| formula | case | theory | remark | Bader charge of Br with the core hole (hole charge included) [e] | adsorbate Bader electron gain in the core-hole state (overstates charge transfer) |
|---|---|---|---|---|---|
| NH2/NH-terminated β-Si3N4(0001) with 6.0 NH2 nm⁻² and 6.0 NH nm⁻² | Br atom (bonded to Br, and to N of the surface; accepting an H bond from N) of intact adsorbed Br2, coverage 0.67 per nm² | r2SCAN on r2SCAN+rVV10 geometries | less sure, as electrons probably drifted into a level that the hole pulls down | 0.37 | 0.46 |